With PET-OMat-S (machine-learned potential), we obtain for La2PdPtIn2N2 (P21/m) a bulk modulus B$_0$ of 76 GPa.